{"formula": "exit-channel complex of the gas-phase HfF4 + SiHCl3 → Hf(SiCl3)F3 + HF silylation", "case": "in the singlet electronic state", "xc": "ωB97X-D3(BJ)", "Hf-F distance (bond that the reaction breaks) [Å]": 2.31, "Hf-F Mayer bond order (bond that the reaction breaks)": 0.27, "H-Si distance (bond that the reaction breaks) [Å]": 2.70, "H-Si Mayer bond order (bond that the reaction breaks)": 0.00, "Hf-Si distance (bond that the reaction forms) [Å]": 2.76, "Hf-Si Mayer bond order (bond that the reaction forms)": 0.77}